PBEsol gives Hg4SeS3 (space group P-43m) a volume of 26 Å³ per atom.
PET-OMAD-S (machine-learned potential) gives ordered AlAs0.8Sb0.2 (space group R3m) a volume of 24 Å³ per atom.
optB88-vdW gives HfZrS2Se2 (space group Cm) a volume of 24 Å³ per atom.
PBE predicts that Cd2ZnTe3 (space group P3m1) has a volume of 34 Å³ per atom.